Calculations on a neutral Pd-on-Y antisite in Ga2PdY (Cmcm) (32-atom cell, from the pure elements) with r²SCAN+D3(BJ)+SOC yield a formation energy E_f of 2.50 eV. With SCAN+rVV10, we obtain for a neutral vacant Na site in CaIrO3-type ZnNaF3 (30-atom cell, from the pure elements) (remark: doubtful: it includes the strain energy of another functional's geometry) a formation energy E_f of 6.19 eV. Calculations on neutral Li in an interstitial position in Cd7MgSe6Te2 (C2) (32-atom cell, from the pure elements) with r²SCAN-L (remark: doubtful: it includes the strain energy of another functional's geometry) yield a formation energy E_f of -0.05 eV. With hybrid DFT (HSE06), we obtain for a neutral Mg vacancy (14-fold site) in Mg3AgIn (Pm-3m) (30-atom cell, from the pure elements) (remark: doubtful: it includes the strain energy of another functional's geometry) a formation energy E_f of 0.10 eV. With rVV10, we obtain for a neutral Ge-on-Cu antisite (site 1 of 3) in Cu5Ge (Cmmm) (36-atom cell, Ge-rich) (remark: doubtful: it includes the strain energy of another functional's geometry) a formation energy E_f of 1.27 eV. Calculations on a neutral Ga-on-P antisite (site 1 of 6) in InGa5P6 (Pm) (24-atom cell, from the pure elements) with SevenNet-0+D3(BJ) (machine-learned potential) yield a formation energy E_f of 1.38 eV. With AM05, we obtain for a neutral native Al interstitial in Al2AgLiS4 (I-4) (32-atom cell, from the pure elements) (remark: doubtful: it includes the strain energy of another functional's geometry) a formation energy E_f of 3.53 eV. With BEEF-vdW, we obtain for a neutral vacant In site in InIr2Mg (Fm-3m) (32-atom cell, from the pure elements) (remark: doubtful) a formation energy E_f of 3.78 eV.